Simulation summary

crystal  symmetry  case  functional  persistent local magnetic moment along one axis in the paramagnetic state (frontier-band DMFT) [μB]
monoclinic lithium nickel oxide (LiNiO$_2$)  C2/m, #12  bands: r2scan, kelvin: 600  r²SCAN+DMFT on the frontier bands at 600 K, paramagnetic  1